Simulation summary

Calculations on LaCrO3 (R-3c) with r2SCAN+U yield an energy release (−ΔE) for reaction with water ice of 0.09 eV per molecule.
Calculations on La3Ga5O12 (Ia-3d) with DFT (r2SCAN) yield an energy release (−ΔE) for reaction with water ice of 0.20 eV per molecule and a first-step mass uptake from ice of 1.9 %.
With DFT (r2SCAN), we obtain for Cr2SiO5 (I41/amd) (remark: the crystal is unstable) an energy release (−ΔE) for reaction with water ice of 0.21 eV per molecule.
With r2SCANh, we obtain for V2SiO5 (Fddd) (species: ice, start: crystal) an energy release (−ΔE) for reaction with water ice of 0.11 eV per molecule and a first-step mass uptake from ice of 8.6 %.
Calculations on α-cristobalite SiO2 (P41212) with DFT (r2SCAN) yield an energy release (−ΔE) for reaction with water ice of 0.00 eV per molecule and a first-step mass uptake from ice of 0.00 %.